r2SCAN+rVV10 run on hydroxylated hexagonal La2O3(0001) (10.0 OH/nm²), HfCl4 adsorbed on a full inhibitor layer of butanethiol (bound by BuSH + OH* → C4H9S* + H2O; 5.8 per nm²), 1.20 nm² cell (remark: the slab has a lower form; the surface has many forms, and lower ones may exist) finished: minimum interatomic distance between Hf of the adsorbed molecule and C of the inhibitor layer = 3.71 Å, z(Hf, precursor) − z(top heavy atom, undisturbed layer) = 3.0 Å, Q_Bader(adsorbate) = 0.00 e